Calculations on Ca6Au2P [P21/c] with r²SCAN yield an avg. Bader vol. (Ca) of 20.2 Å^3, an avg. Bader vol. (Au) of 60.8 Å^3 and an avg. Bader vol. (P) of 39.2 Å^3.